r2SCAN with semicore states run on amorphous InGaZnO4 (cooled at 3 K/ps), O atom (bonded to 1 Ga and 2 Zn at 1.83 to 1.93 Å), defect-free, quenched sample 1 (remark: such values missed their lab check; a learned potential made the glass) finished: quadrupole coupling C_Q of ¹⁷O = 3.31 MHz